First-principles data

Q: What does HSE06 with spin-orbit coupling give for Bi₂Sr₂O₅ (#62) (on the r2SCAN structure)?
A: The theoretical least direct gap is 3.23 eV.